DFT results

When the (201) Bi2InSr surface in #129 is calculated with r²SCAN+rVV10, the surface energy is 0.4 J/m².
We ran r2SCAN meta-GGA on the (-111) Pd15MnSe32 surface in #2 and found that its surface energy is 0.6 J/m².
When the (111) NbHf2Ge2 surface in #127 is calculated with r²SCAN+rVV10, the surface energy is 2.4 J/m².
When the (01-18) surface of Pb3As2 in R-3m is calculated with r²SCAN+rVV10, the surface energy is 0.5 J/m².